Simulation summary

Compound, Space group, Case, Method, Remark, Pair binding energy (negative = bound) [eV]
Cd₅CuZnSTe₆, P1, near pair, GGA-PBEsol, doubtful: a label or description may not fit the structure that was computed, -0.140
Ba₄Mg₂AsO₅, P1, mid pair, HSE, doubtful: it includes the strain energy of another functional's geometry, -2.550
Au6Ag15Zn10Ni2, Cm, close pair, r²SCAN+rVV10, doubtful: it includes the strain energy of another functional's geometry, 0.231
Ca₁₀InHg₅, Cm, mid pair, DFT-LDA, doubtful: it includes the strain energy of another functional's geometry, -0.017
Mg₇PTe₈, P1, mid pair, DFT-LDA, doubtful: a label or description may not fit the structure that was computed, -1.041
Hg13Bi2Se9Te6, P1, far pair, PET-MAD-S 1.6 (machine-learned potential), -, 0.285
Ti₉In₂Pd₁₆, Cm, near pair, PET-MAD-S 1.6 (machine-learned potential), -, 0.442
Pt4LiCu11, Ama2, far pair, HSE, doubtful: it includes the strain energy of another functional's geometry, 0.002
Mn₇FeAl₈, Fd3̄m, dopants far apart, PET-OMat-S (machine-learned potential), -, 0.068
Pd8ON15, R-3, close pair, HSE, doubtful: it includes the strain energy of another functional's geometry, -0.551
In₂Al₆SnSb₇, Imm2, mid pair, r²SCAN+SOC, doubtful: it includes the strain energy of another functional's geometry, -0.116
Ta5CdS12, P-62m, close pair, rVV10, "doubtful: the cells may differ in a second way, such as a distortion that only some of them made, so their differences needn't come from the stated change", 0.433
Sc₆WSi₇, C2, mid pair, r²SCAN, -, 0.036
Ti₄TaW₁₃, P3m1, near pair, EAM (force field), "doubtful: the cells may differ in a second way, such as a distortion that only some of them made, so their differences needn't come from the stated change", -0.131
Bi3Sb3O3AsS5, Cmm2, middle pair, MACE-MPA-0+D3(BJ) (machine-learned potential), -, 0.914
BaAl₄SeS₆, P1, mid pair, r²SCAN, doubtful: the reference from which the result counts may be unsound, -0.030
Ni₆V₆O₁₉Cl₂, P1, near pair, GGA-PBEsol, "doubtful: the cells may differ in a second way, such as a distortion that only some of them made, so their differences needn't come from the stated change", -0.696
Ti₅MoSe₈, P1, dopants far apart, SevenNet-0 (machine-learned potential), -, 0.010
Sc₄Nb₆Ge₅As, Cm, near pair, HSE, doubtful: it includes the strain energy of another functional's geometry, -0.172
CaSb7Te6, Cm, middle pair, GGA-PBEsol, doubtful, 1.705
MgCd₅Zn₆S₉Se₃, Cm, near pair, r²SCAN, -, 0.019
Ca₂Au₄SO₇, C2, dopants far apart, HISS, doubtful: it includes the strain energy of another functional's geometry, 0.028
Hf₃ZrTiSe₉Cl, -, "two-dimensional (2D) nanosheet, near pair", GGA-PBEsol, doubtful: the reference from which the result counts may be unsound, 0.112
Ca₇Mg₂SN₅, P1, dopants far apart, GGA-PBEsol, "doubtful: the cells may differ in a second way, such as a distortion that only some of them made, so their differences needn't come from the stated change", 0.079